crystal & space group & theory & remark & energy relative to the composition-weighted average of Ti$_{4}$N and V$_{4}$N in their Pm$\bar{3}$m forms [meV atom⁻¹] \\
\hline
tetragonal TiV$_{3}$N & P4/mmm & PET-OMAD-S (machine-learned potential) & doubtful: the cell and its end members may not have kept one structure & 18.95 \\